DFT results

According to HSE06+BSE, trigonal sodium strontium selenide Na2SrSe2 (space group P-3m1, no. 164) (+1% biaxial strain in the (11-20) plane) has a n(589 nm) with excitonic effects of 2.490.
According to HSE06+BSE, MgGa2HfO6 (space group R3) (-1.5% uniaxial strain along [0001]) has a n(589 nm) with excitonic effects of 2.062.